With r2SCAN+rVV10, we obtain for K3CeU3S8 [No. 166] a nearest neighbours (U–S) of 2.78 Å, a nearest neighbours (Ce–S) of 2.84 Å and a nearest neighbours (K–S) of 3.20 Å. Calculations on Ag6Cu6Sb4TeSe12 [I-43m] with r2SCAN+rVV10 yield a nearest neighbours (Cu–Se) of 2.32 Å, a nearest neighbours (Cu–Te) of 2.52 Å, a nearest neighbours (Sb–Se) of 2.58 Å and a nearest neighbours (Ag–Se) of 2.62 Å. Calculations on HfTa2Mo [No. 71] with DFT-r2SCAN yield a nearest neighbours (Ta–Mo) of 2.72 Å and a nearest neighbours (Hf–Mo) of 2.88 Å. Calculations on Co3Ta4Se12 [No. 2] with r2SCAN+rVV10 yield a nearest neighbours (Co–Se) of 2.33 Å and a nearest neighbours (Ta–Se) of 2.50 Å. With r2SCAN+rVV10, we obtain for C4H8GeO8 [P21/c] a nearest neighbours (H–O) of 1.01 Å, a nearest neighbours (H–C) of 1.09 Å, a nearest neighbours (C–O) of 1.23 Å and a nearest neighbours (Ge–O) of 1.84 Å. With DFT-r2SCAN, we obtain for half-Heusler HfPdSn [No. 216] a nearest neighbours (Hf–Pd) of 2.74 Å and a nearest neighbours (Pd–Sn) of 2.74 Å. Calculations on Pt2SnGe2 [No. 12] with DFT-r2SCAN yield a nearest neighbours (Ge–Ge) of 2.46 Å, a nearest neighbours (Pt–Ge) of 2.48 Å and a nearest neighbours (Pt–Sn) of 2.75 Å. With r2SCAN+rVV10, we obtain for C19H15FO2 [No. 2] a nearest neighbours (H–O) of 1.01 Å, a nearest neighbours (C–H) of 1.08 Å, a nearest neighbours (C–O) of 1.23 Å, a nearest neighbours (C–F) of 1.35 Å and a nearest neighbours (C–C) of 1.37 Å. Calculations on BaPdPtAs2 [No. 139] with DFT-r2SCAN yield a nearest neighbours (Pt–As) of 2.53 Å, a nearest neighbours (Pd–As) of 2.67 Å and a nearest neighbours (Ba–Pd) of 3.40 Å. With DFT-r2SCAN, we obtain for Ca3WN3 [Cmcm] a nearest neighbours (W–N) of 1.88 Å and a nearest neighbours (Ca–N) of 2.44 Å. With DFT-r2SCAN, we obtain for Rh2SiSb [No. 31] a nearest neighbours (Rh–Si) of 2.43 Å and a nearest neighbours (Rh–Sb) of 2.57 Å. Calculations on ScFeAl5 [No. 123] with DFT-r2SCAN yield a nearest neighbours (Fe–Al) of 2.45 Å, a nearest neighbours (Al–Al) of 2.61 Å and a nearest neighbours (Sc–Al) of 2.90 Å. Calculations on Sr2AcGaO5 [No. 140] with DFT-r2SCAN yield a nearest neighbours (Ga–O) of 1.83 Å, a nearest neighbours (Sr–O) of 2.43 Å and a nearest neighbours (Ac–O) of 2.83 Å. Calculations on Tb3NTe3 [P21/c] with r2SCAN+rVV10 yield a nearest neighbours (Tb–N) of 2.21 Å and a nearest neighbours (Tb–Te) of 3.01 Å. With DFT-r2SCAN, we obtain for Zr3Mn2Rh [No. 123] a nearest neighbours (Zr–Rh) of 2.84 Å and a nearest neighbours (Zr–Mn) of 2.86 Å. With DFT-r2SCAN, we obtain for Na3SmY2S6 [C2/m] a nearest neighbours (Y–S) of 2.75 Å, a nearest neighbours (Sm–S) of 2.80 Å and a nearest neighbours (Na–S) of 2.90 Å. Calculations on Ca2Ag3InGa4 [No. 115] with DFT-r2SCAN yield a nearest neighbours (Ag–Ga) of 2.52 Å, a nearest neighbours (In–Ga) of 2.73 Å and a nearest neighbours (Ca–Ga) of 3.27 Å. With DFT-r2SCAN, we obtain for CuZnAs [No. 216] a nearest neighbours (Cu–As) of 2.49 Å and a nearest neighbours (Cu–Zn) of 2.49 Å. With DFT-r2SCAN, we obtain for ScFeGe [No. 129] a nearest neighbours (Fe–Ge) of 2.56 Å and a nearest neighbours (Sc–Ge) of 2.76 Å. Calculations on Ba3InGaSn2 [No. 44] with DFT-r2SCAN yield a nearest neighbours (In–Ga) of 2.61 Å, a nearest neighbours (Ga–Sn) of 2.78 Å, a nearest neighbours (In–Sn) of 2.89 Å, a nearest neighbours (Ba–Ga) of 3.57 Å, a nearest neighbours (Ba–Sn) of 3.63 Å and a nearest neighbours (Ba–In) of 3.69 Å. With r2SCAN+rVV10, we obtain for NaZrBr4 [No. 10] a nearest neighbours (Zr–Br) of 2.65 Å and a nearest neighbours (Na–Br) of 2.88 Å. Calculations on Y4Pd12Cu [No. 229] with DFT-r2SCAN yield a nearest neighbours (Pd–Cu) of 2.41 Å, a nearest neighbours (Pd–Pd) of 2.75 Å and a nearest neighbours (Y–Pd) of 2.96 Å. With DFT-r2SCAN, we obtain for Zr2V3Al [No. 166] a nearest neighbours (V–V) of 2.59 Å, a nearest neighbours (V–Al) of 2.70 Å and a nearest neighbours (Zr–Al) of 3.05 Å. Calculations on dimagnesium nickel tetrahydride [No. 15] with DFT-r2SCAN yield a nearest neighbours (Ni–H) of 1.53 Å and a nearest neighbours (Mg–H) of 2.00 Å. With DFT-r2SCAN, we obtain for La4Rh [No. 6] a nearest neighbours (La–Rh) of 2.83 Å. Calculations on Ba2In3Ge [No. 8] with DFT-r2SCAN yield a nearest neighbours (In–Ge) of 2.87 Å, a nearest neighbours (In–In) of 2.90 Å, a nearest neighbours (Ba–In) of 3.48 Å and a nearest neighbours (Ba–Ge) of 3.49 Å. Calculations on Cs3NaTl2F9 [P-3m1] with DFT-r2SCAN yield a nearest neighbours (Tl–F) of 2.22 Å, a nearest neighbours (Na–F) of 2.32 Å and a nearest neighbours (Cs–F) of 3.17 Å. Calculations on Nb2CuAl3 [R-3m] with DFT-r2SCAN yield a nearest neighbours (Cu–Al) of 2.48 Å and a nearest neighbours (Nb–Nb) of 2.90 Å. With DFT-r2SCAN, we obtain for K2ThF7 [No. 15] a nearest neighbours (F–F) of 1.97 Å, a nearest neighbours (Th–F) of 2.24 Å and a nearest neighbours (K–F) of 2.65 Å. Calculations on RbAt2F [No. 123] with r2SCAN+rVV10 yield a nearest neighbours (At–F) of 2.62 Å and a nearest neighbours (Rb–F) of 3.00 Å. Calculations on Nb4CrRu3 [P4/mmm] with DFT-r2SCAN yield a nearest neighbours (Nb–Cr) of 2.66 Å and a nearest neighbours (Nb–Ru) of 2.73 Å. With DFT-r2SCAN, we obtain for LaRhC2 [No. 38] a nearest neighbours (C–C) of 1.34 Å, a nearest neighbours (Rh–C) of 2.12 Å and a nearest neighbours (La–C) of 2.83 Å.